First-principles data

Within RPBE, a freestanding sheet of MoW2Te6 (remark: doubtful: it includes the strain energy of another functional's geometry) is found to have an alloy formation energy referenced to the corresponding MoTe2 and WTe2 sheets of -1.291 meV atom⁻¹.
Within GGA-PBEsol, a sheet of Mo2WTe6 (remark: doubtful: the cell and its end members may not have kept one structure) is found to have an alloy formation energy referenced to the corresponding MoTe2 and WTe2 sheets of -1.018 meV atom⁻¹.